Calculated properties

UNi5 (F-43m) ((001) plane strained biaxially by +3%, remaining dimensions unchanged) was studied in MACE-MPA-0 (machine-learned potential), where its lowest optical-branch frequency at the BZ center (negative for an imaginary mode) equals 63.58 cm^-1.
Within PET-OMat-S (machine-learned potential), Ir3Co4Ru (Cm) is found to have a V/N of 12.5 Å³/atom.